Computed values

cubic PbSe(110) with a monoclinic Cu2SiSe3(010) overlayer was studied in r²SCAN+rVV10, where its work of interfacial separation equals 0.55 J/m2, its minimum atom–atom distance between film and substrate equals 2.31 Å and its dipole-induced potential shift at the interface equals 1.09 eV.
amorphous Zr0.7Al0.3O1.85 on Ge was studied in dielectric-dependent PBE0 (remark: a learned potential made the glass; this method failed its lab check), where its calculated E_g,ins equals 6.030 eV.
Mo3Ge on O-terminated diamond(110) was studied in r²SCAN with HSE06 band edges (remark: this method failed its lab check), where its Schottky barrier height for electrons equals 3.29 eV and its Schottky barrier height for holes equals 2.01 eV.
Within DFT (r2SCAN), the PdZn/β-Ga2O3(-201) contact is found to have a specific interface energy γ_i of 1.46 J/m2.
Within r²SCAN+rVV10 with HSE06 band edges, a tetragonal SnO2(110)/hexagonal InGaO3(10-12) heterostructure is found to have a VBO (SnO2 − InGaO3) of -0.39 eV and a CBO (SnO2 − InGaO3) of -0.83 eV.
cubic Rb2Te(111) contacted by trigonal Ni2In3(10-10) was studied in r²SCAN+rVV10 with HSE06 band edges (remark: this method failed a lab check: a barrier's change between two metals on one substrate), where its Schottky barrier height for electrons equals 0.81 eV and its Schottky barrier height for holes equals 1.71 eV.
arsenene on SnSe was studied in r²SCAN+rVV10 with HSE06 band edges (remark: this method failed a lab check: barrier for holes), where its VBO (SnSe − arsenene) equals 0.930 eV.
TiSb on 6H-SiC(0001) was studied in DFT (r2SCAN), where its specific interface energy γ_i equals 1.44 J/m2.